Computed values

When KCO2 (Pbam, no. 55) ([010]–[001] shear strain: +1.5%) is calculated with HSE06 hybrid DFT, the theoretical smallest direct gap is 4.471 eV.

When yttrium orthoscandate (P6_3/mmc, no. 194) (under biaxial strain of +1.5% in the (0001) plane) is calculated with DFT (PBE), the volume is 14 Å³/atom.

When TiTaAlC (titanium tantalum aluminum carbide) (P-3m1, no. 164) is calculated with r2SCAN meta-GGA, the density of states within about 0.2 eV of the Fermi level is 0.265 states/eV per atom.

When KMnH3 (potassium manganese hydride) (Pm-3m, no. 221) (ferromagnetic (001) sheets with alternating magnetization) is calculated with DFT (PBE) (remark: doubtful: it includes the strain energy of another functional's geometry), the energy relative to the ferromagnetic start is -54.14 meV per Mn atom.